Task: estimate the r2SCAN+rVV10 with HSE06 band edges result for N_Se in Ag2CdSnSe2S2 (#42).
Answer: number of unpaired electrons (q = 0) 1 and number of unpaired electrons (q = -1) 0.00

Q: What does r2SCAN give for the (112) surface of SrAg2Si2 (I4/mmm) (ending in Si over SrAg2)?
A: The directionally averaged tensile surface stress is 0.2 N/m.